DFT results

1. Ba₂SmNbO₆ in Fm3̄m, mobile electrons: DFT-HSE06 Seebeck coefficient at 900 K (doping 1e+18 per cm³) -762 μV/K, Seebeck coefficient at 900 K (doping 1e+19 per cm³) -564 μV/K, Seebeck coefficient at 900 K (doping 1e+20 per cm³) -365 μV/K, Seebeck coefficient at 900 K (doping 1e+21 per cm³) -169 μV/K
2. Ni4B3 in Pnma: DFT-r2SCAN rms displacement at 298 K (Ni, a) 0.063 Å, rms displacement at 298 K (Ni, b) 0.066 Å, rms displacement at 298 K (Ni, c) 0.064 Å, rms displacement at 298 K (B, a) 0.076 Å, rms displacement at 298 K (B, b) 0.066 Å, rms displacement at 298 K (B, c) 0.072 Å
3. antifluorite Mg2Ge in Fm-3m, at 600 K: DFT-r2SCAN cubic forces at classical thermal displacements percent of harmonic 28, four phonon percent of heat carrying phonons scattering 14, tunnelling percent of conductivity 5
4. zircon-type TaBO₄: DFT-r2SCAN static permittivity 14.3
5. Ti₂ZnN MAX phase, at T = 300 K: DFT-r2SCAN median free path (heat carriers) 23 nm, median speed (heat carriers) 3.8 km/s, median lifetime (heat carriers) 6.0 ps
6. PtAuAl4 in P4/mmm: PBEsol + SOC superconducting temperature at other mu star (0.10) 0.40 K, superconducting temperature at other mu star (0.16) 0.00 K
7. B₆P in R3̄m: DFT-HSE06 electronic permittivity 6.99, refractive index 2.64, birefringence 0.001, reflectance below the gap 0.204, electronic polarisability 9.71 Å³ per formula unit; vs measured: refractive index = 2.8 (at 589 nm, in the basal plane, 300 K)
8. LiDyO2 in Pnma: DFT-r2SCAN rms displacement at 298 K (Li, a) 0.106 Å, rms displacement at 298 K (Li, b) 0.141 Å, rms displacement at 298 K (Li, c) 0.093 Å, rms displacement at 298 K (Dy, a) 0.065 Å, rms displacement at 298 K (Dy, b) 0.061 Å, rms displacement at 298 K (Dy, c) 0.071 Å
9. BaCuScTe₃ in Cmcm: r²SCAN + SOC (remark: The undoped crystal's own electrons and holes change the coefficient by 10 μV/K or more up to 10¹⁹ per cm³ at 600 K and up to 10¹⁹ at 900 K, and the second set's often at heavier doping and lower temperature too. Those values hang on the gap, and on giving electrons and holes the same relaxation time. r2SCAN usually makes a gap too narrow. HSE06 gives these bands a gap of 0.60 eV) undoped Seebeck coefficient (c, 300 K) 294 μV/K, undoped Seebeck coefficient (c, 600 K) 190 μV/K, undoped Seebeck coefficient (c, 900 K) 175 μV/K
10. InGaS₃ in Cmc2₁: r²SCAN+rVV10 and r²SCAN elastic constant (C11) 118 GPa, elastic constant (C12) 21.3 GPa, elastic constant (C13) 31.5 GPa, elastic constant (C22) 40.5 GPa, elastic constant (C23) 12.3 GPa, elastic constant (C33) 128 GPa
11. Zn₂P₂S₇ in C2: DFT-r2SCAN isochoric specific heat at 298 K 0.560 J/(g K)
12. HgIn2S4 in Fd-3m: DFT-r2SCAN mean phonon frequency (Hg) 59 cm-1, mean phonon frequency (In) 115 cm-1, mean phonon frequency (S) 240 cm-1